Crystal, Symmetry, System, Method, Result
F₃SSr₃, #148, at 300 kelvin, r2SCAN, frequency at 50% cumulative lattice thermal conductivity for 100 nm grains 60 1/cm; frequency at 90% cumulative lattice thermal conductivity for 100 nm grains 128 1/cm
Ba₄S₂SeTe, #10, at 300 kelvin, r2SCAN+rVV10, lattice thermal conductivity 3.3 W/m·K; isotopically pure lattice thermal conductivity 3.3 W/m·K; κ_lat (grain size 100 nm) 2.1 W/m·K; lattice component of thermal diffusivity 2.9 mm²/s; ρc_v 1.12 MJ/(m³ K); heat-capacity-weighted anharmonic linewidth (% of frequency) 2.0